First-principles data

crystal  symmetry  theory  result
In$_2$VO$_5$  Pnma, No. 62  r2SCAN+U, with HSE06's ε∞  maximum phonon frequency ω$_{max}$ at Γ (with NAC) 840 cm⁻¹
Ca3Fe2Zr2SiO12  I41/acd  r2SCAN+U, with HSE06's ε∞  maximum phonon frequency ω$_{max}$ at Γ (with NAC) 950 cm⁻¹
double perovskite Ba2MnWO6  Fm-3m  r2SCAN+U, with HSE06's ε∞  maximum phonon frequency ω$_{max}$ at Γ (with NAC) 815 cm⁻¹; largest principal refractive index 2.09
tetragonal PbVO$_3$  -  r2SCAN, with HSE06's ε∞  maximum phonon frequency ω$_{max}$ at Γ (with NAC) 981 cm⁻¹; largest principal refractive index 2.28
SrLaMnNbO6  P21  r2SCAN, with HSE06's ε∞  maximum phonon frequency ω$_{max}$ at Γ (with NAC) 733 cm⁻¹; static birefringence Δn(0) 0.34
AlVO$_3$  R-3, No. 148  r2SCAN+U, with HSE06's ε∞  maximum phonon frequency ω$_{max}$ at Γ (with NAC) 821 cm⁻¹; largest principal refractive index 2.11
Ca3FeRhO6  R-3c  r2SCAN, with HSE06's ε∞  maximum phonon frequency ω$_{max}$ at Γ (with NAC) 685 cm⁻¹
NaCa3MgFeSi4O14  #1  r2SCAN+U, with HSE06's ε∞  maximum phonon frequency ω$_{max}$ at Γ (with NAC) 1101 cm⁻¹